First-principles data

Compound & Space group & System & Theory & Remark & Result & measured \\
\hline
monoclinic Sc2InAlN4 & Cm & - & r²SCAN & - & theoretical maximum bandgap in the neighbourhood of the Fermi energy 1.705 eV; theoretical energy gap between occupied and unoccupied states 1.705 eV & - \\
monoclinic ordered MoS1.5Se0.5 & Pm & isolated sheet, 2-layer & r2SCAN+D3(BJ) & - & average nearest-neighbor distance ⟨d_NN⟩ 2.420 Å; z_max − z_min of the atomic positions 9.533 Å; mean interlayer spacing ⟨d⟩ 6.271 Å & - \\
rhombohedral ordered Si3.5Ge1.5C2 & R3m & phosphorus atom occupying a carbon lattice site (site 4 of 4), doped with 25% phosphorus & GGA-PBE & - & a-axis length 3.473 Å; length of lattice vector c 63.45 Å; average bond length at the dopant site (4 nearest neighbors) 2.284 Å; ΔV/V (per-atom volumes) 11.40 % & - \\
monoclinic Sn2BiSb3Te8 & Pm & - & MACE-MPA-0 (machine-learned potential) & - & formation enthalpy -0.1 eV atom⁻¹ & - \\
trigonal ordered Cd0.5Zn0.5O & P3m1 & silver atom occupying a cadmium lattice site (site 2 of 2), sublattice concentration 1/8 & HSE06+D3(BJ) & - & theoretical energy gap between occupied and unoccupied states 0.000 eV; total spin magnetic moment of the cell 1.013 μ_B; largest atomic spin magnetic moment 0.290 μ_B & - \\
monoclinic ordered Hf0.5Zr0.5O2 & Pc & neutral zirconium on the hafnium site, periodic cell with 24 atoms & GGA-PBEsol & - & average outward breathing displacement of the defect's nearest neighbours 0.009 Å; maximum host-atom displacement Δr_max 0.013 Å & - \\
ZrTi3N4 & C2/m & - & PET-OMat-S (machine-learned potential) & - & formation enthalpy -1.8 eV atom⁻¹ & - \\
monoclinic Mg2CdZnS3O & Pm & - & GGA-PBEsol & - & electron band mass 0.21 m_e & - \\
NaLiS3 & Cmc21 & - & GGA-PBE & - & directionally averaged hole effective mass (harmonic mean) 1.385 m_e & - \\
Hf3TiC2N2 & R3m & Zr substituting for Hf (site 1 of 3), 8.33% Zr & GGA-PBEsol & - & a-axis length 3.181 Å; length of lattice vector c 30.96 Å; average bond length at the dopant site (6 nearest neighbors) 2.276 Å; ΔV/V (per-atom volumes) 0.260 % & - \\
rhombohedral ordered Ga0.4Al0.6Sb(11-20) slab & R3m & d_slab = 4.4 Å & GGA-PBE & - & IP 5.0 eV & - \\
wolframite-type ZnWO4 & - & niobium atom occupying a tungsten lattice site, sublattice concentration 1/4 & GGA-PBE & - & total spin magnetic moment of the cell 0.952 μ_B; largest atomic spin magnetic moment 0.085 μ_B & - \\
cubic CaCd3 & Pm-3m & neutral cadmium interstitial, periodic cell with 32 atoms & r²SCAN & - & maximum host-atom displacement Δr_max 0.774 Å & - \\
NbSiC2 & R3m & (11-20) surface, 6.4 Å film & r²SCAN & - & electron affinity (EA) 4.0 eV & - \\
trigonal PtZnSn2 & P-3m1 & - & PET-OMAD-S (machine-learned potential) & - & average volume per atom 21 Å3/atom & - \\
tetragonal Ge2Si & I4/mmm & isolated sheet, 2-layer & rev-vdW-DF2 & - & workfunction 4.7 eV & - \\
rhombohedral CdCrSe2(11-20) slab & R3m & d_slab = 8.3 Å & GGA-PBEsol & - & specific surface energy 0.3 J/m2 & - \\
monoclinic ordered SnS1.5Se0.5 & Cm & isolated sheet, 1-layer-thick film & optB86b-vdW & doubtful & IP 6.4 eV & - \\
hexagonal HfMoN2 & P-6m2 & - & GGA-PBEsol & - & near-Fermi-level density of states (DOS, window half-width ≈ 0.4 eV) 0.541 states/eV per atom & - \\
tetragonal TiNbO4 & P-421m & - & MACE-MPA-0 (machine-learned potential) & - & bulk modulus 195 GPa & - \\
PtSe2 & - & In substituting for Pt in a sheet, 14.3% In & HSE & - & theoretical maximum bandgap in the neighbourhood of the Fermi energy 1.641 eV; theoretical energy gap between occupied and unoccupied states 0.429 eV; total spin magnetic moment of the cell 1 μ_B; largest atomic spin magnetic moment 0.064 μ_B & - \\
monoclinic SiO2 & C2 & silver atom occupying a silicon lattice site (site 2 of 3), sublattice concentration 1/8 & GGA-PBEsol & - & average bond length at the dopant site (4 nearest neighbors) 1.954 Å; ΔV/V (per-atom volumes) -3.490 % & - \\
Y3In2N5 & R-3m & (11-20) surface, 5.2 Å film & LDA & - & workfunction 3.9 eV & - \\
trigonal TaMoSSe3 & P3m1 & neutral vacancy on the molybdenum sublattice, periodic cell with 24 atoms & rev-vdW-DF2 & - & near-Fermi-level density of states (DOS, window half-width ≈ 0.4 eV) 0.684 states/eV per atom & - \\
tetragonal CSiO4 & I41md & phosphorus atom occupying an oxygen lattice site (1-fold site), sublattice concentration 1/16 & GGA-PBEsol & - & total spin magnetic moment of the cell 1 μ_B; largest atomic spin magnetic moment 0.253 μ_B & - \\
SnPtSSe3 & P3m1 & Sb substituting for Se (site 1 of 3), 1 in 12 & PBE+D3(BJ) & - & energy of substitution 0.2 eV & - \\
cubic Laves phase HfFe2 & - & molybdenum atom occupying an iron lattice site, sublattice concentration 1/16 & SevenNet-l3i5 (machine-learned potential) & - & energy of substitution 0.6 eV & - \\
hexagonal RbVCl3 & P63/mmc & - & r²SCAN & - & largest atomic spin magnetic moment 2.650 μ_B & ordered moment 2.3 μB (for V, extrapolated to 0 K) \\
hexagonal Cu3Ga(0001) slab & P63/mmc & d_slab = 8.5 Å & PW91 & - & specific surface energy 1.3 J/m2 & - \\
monoclinic Ag2CuSn(010) slab & P21/m & d_slab = 9.3 Å & r²SCAN & - & workfunction 4.5 eV & - \\
Pb4SSe2Te & - & isolated sheet & r²SCAN & doubtful & electron affinity (EA) 3.1 eV & - \\
ThCr2Si2-type BaRh2As2(101) slab & I4/mmm & d_slab = 11.5 Å & r2SCAN+rVV10 & doubtful: it includes the strain energy of another functional's geometry & specific surface energy 1.1 J/m2 & - \\